OFR2 gives a neutral H interstitial in La3Y5S8 (space group R-3m) (32-atom cell) a mean density of states in a window of roughly ±0.4 eV centred on E$_F$ of 0.477 states/eV per atom.